Calculated properties

Calculations on the aqueous [Ir(C₃H₄N₂)(H₂O)₅]³⁺ ion (octahedral, singlet, ligand bound by 1 ring N, protonated at ring N; ligand, in any protonation state: imidazole) with ωB97M-V/SMD//B3LYP-D4 with no outer waters yield an IAO charge on Ir of 1.36 e, an intrinsic atomic orbital charge on the imidazole ligand of 0.37 e, a ⟨q_IAO⟩ of the H₂O ligands of 0.25 e and a maximum hydrogen IAO charge of 0.457 e.